Computed values

When the gas-phase ligand exchange NiCp2 + AlCl3 → NiCpCl + AlCpCl2 is calculated with ωB97X-D3(BJ), the transition-state entropy at 298 K and 1 bar (relative to the separated reactants, triplet path, step 1 of 2) is -165.1 J/(mol K) and the zero-point contribution to the transition-state enthalpy (relative to the separated reactants, triplet path, step 1 of 2) is 2.5 kJ/mol.
We ran ωB97X-D3(BJ) on the metathesis reaction Rh(CH2CHCH2)3 + Al(C2H5)3 → Rh(CH2CHCH2)2(C2H5) + Al(CH2CHCH2)(C2H5)2 in the gas phase and found that its entropy of the singlet transition state for step 1 of 2 relative to the separated reactants at 298 K and 1 bar is -207.3 J/(mol K) and its zero-point energy contribution to the transition-state enthalpy relative to the separated reactants (singlet pathway, step 1 of 2) is 2.0 kJ/mol.
We ran ωB97X-D3(BJ) (ωB97X-V for some structures) on the gas-phase oxidative addition MoCp(CO)(NO) + CH4 → MoH(CH3)Cp(CO)(NO) and found that its entropy of the singlet transition state for step 2 of 2 relative to the separated reactants at 298 K and 1 bar is -146.3 J/(mol K) and its zero-point energy contribution to the transition-state enthalpy relative to the separated reactants (singlet pathway, step 2 of 2) is -1.0 kJ/mol.
We ran ωB97X-D3(BJ) on the gas-phase ligand exchange Rh(Me-amd)(CO)2 + BH3 → RhH(CO)2 + BH2N(C(CH3)(NCH3))(CH3) (Me-amd: N,N'-dimethylacetamidinate) and found that its entropy of the singlet transition state for step 2 of 2 relative to the separated reactants at 298 K and 1 bar is -157.8 J/(mol K) and its zero-point energy contribution to the transition-state enthalpy relative to the separated reactants (singlet pathway, step 2 of 2) is 11.5 kJ/mol.